Simulation summary

- Li2CaAsP [Fmm2], Fmm2 site ordering: WC (remark: doubtful: it includes the strain energy of another functional's geometry) energy relative to the I4mm ordering -0.803 meV atom⁻¹
- SrLaVO4 [Cmcm]: HSE06 (remark: doubtful: it includes the strain energy of another functional's geometry) energy relative to the I4mm ordering 8.470 meV atom⁻¹
- K4Ca4AsP3 [Amm2]: BEEF-vdW (remark: doubtful: it includes the strain energy of another functional's geometry) energy relative to the I4mm ordering 0.040 meV atom⁻¹
- SrRh2SiGe [Fmm2], Fmm2 site ordering: SG4 (remark: doubtful: it includes the strain energy of another functional's geometry) energy relative to the I4mm ordering -0.381 meV atom⁻¹
- Sr3MnFeO7 [Cmcm]: HSE06 (remark: not the ground state; doubtful: it includes the strain energy of another functional's geometry) energy relative to the I4mm ordering -6.455 meV atom⁻¹
- VWMoPd [P4/nmm]: SOGGA (remark: doubtful: it includes the strain energy of another functional's geometry) energy relative to the I4mm ordering 40.13 meV atom⁻¹
- Nb4Ru4CN3 [Pmm2]: HSE06 (remark: doubtful: it includes the strain energy of another functional's geometry) energy relative to the I4mm ordering -3.659 meV atom⁻¹
- Nb3VCr2Co2 [Cmmm]: HSE06 (remark: doubtful: it includes the strain energy of another functional's geometry) energy relative to the I4mm ordering -35.84 meV atom⁻¹
- MgCo2AsP [Fmm2], Fmm2 order: r²SCAN+rVV10 (remark: doubtful: it includes the strain energy of another functional's geometry) energy relative to the I4mm ordering -26.08 meV atom⁻¹
- CsRbMgI4 [Cmcm]: B1WC (remark: doubtful: it includes the strain energy of another functional's geometry) energy relative to the I4mm ordering 0.352 meV atom⁻¹
- Nb3MoAl4 [Amm2]: SevenNet-0 (machine-learned potential) energy relative to the I4mm ordering 2.332 meV atom⁻¹
- Rb2I3BrF2 [Amm2], Amm2 ordering, 0% unlike pairs: r2SCAN energy relative to the I4mm ordering 24.54 meV atom⁻¹
- W2IrRh3Al2 [Amm2]: AM05 (remark: doubtful: it includes the strain energy of another functional's geometry) energy relative to the I4mm ordering 1.535 meV atom⁻¹
- Pt2Ni2AgRu3 [Amm2]: SG4 (remark: doubtful: it includes the strain energy of another functional's geometry) energy relative to the I4mm ordering -59.09 meV atom⁻¹
- PdRh3Ni4As2P2 [Amm2]: HSE06 (remark: doubtful: it includes the strain energy of another functional's geometry) energy relative to the I4mm ordering -2.836 meV atom⁻¹
- La3NdTe4Cl4 [Pmm2]: PET-OMat-S (machine-learned potential) energy relative to the I4mm ordering -0.587 meV atom⁻¹
- IrCo5Ni [Cmcm]: r2SCAN (remark: doubtful) energy relative to the I4mm ordering -26.16 meV atom⁻¹
- HfTiV2Ge2 [Cmmm]: LDA (remark: doubtful: it includes the strain energy of another functional's geometry) energy relative to the I4mm ordering 1.387 meV atom⁻¹
- Cs4Ca4AsPSb2 [Aem2]: HSE06 (remark: doubtful: it includes the strain energy of another functional's geometry) energy relative to the I4mm ordering -7.550 meV atom⁻¹
- KRb3Li4Te4 [P-1]: HSE06 energy relative to the I4mm ordering -0.261 meV atom⁻¹
- SrRu2GeAs [Fmm2], Fmm2 site ordering: rSCAN (remark: doubtful: it includes the strain energy of another functional's geometry) energy relative to the I4mm ordering 0.126 meV atom⁻¹
- BaSrHfS4 [Cmmm]: rVV10 (remark: doubtful: it includes the strain energy of another functional's geometry) energy relative to the I4mm ordering 0.276 meV atom⁻¹